DFT results

Q: What does ωB97X-D3(BJ) give for gaseous CF3OCH3⁺ (doublet, cation of: methyl trifluoromethyl ether)?
A: The shortest C-H bond length is 1.088 Å, the longest C-H bond length is 1.120 Å, the shortest C-O bond length is 1.364 Å, the longest C-O bond length is 1.523 Å, the shortest C-F bond length is 1.285 Å and the longest C-F bond length is 1.300 Å.

Q: What does ωB97X-D3(BJ) give for gaseous NHiPr (name: isopropylaminyl radical)?
A: The shortest C-H bond length is 1.092 Å, the longest C-H bond length is 1.104 Å, the shortest C-C bond length is 1.524 Å, the longest C-C bond length is 1.536 Å, the C-N bond length is 1.444 Å and the N-H bond length is 1.026 Å.

Task: estimate the ωB97X-D3(BJ) result for gaseous isoprene⁺ (doublet, cation of: 2-methyl-1,3-butadiene).
Answer: shortest C-H bond length 1.095 Å, longest C-H bond length 1.102 Å, shortest C-C bond length 1.379 Å and longest C-C bond length 1.498 Å

Q: What does ωB97X-D3(BJ) give for gaseous PhNHMe (name: N-methylaniline)?
A: The shortest C-H bond length is 1.091 Å, the longest C-H bond length is 1.107 Å, the shortest N-C bond length is 1.391 Å, the longest N-C bond length is 1.447 Å, the N-H bond length is 1.006 Å and the shortest C-C bond length is 1.390 Å.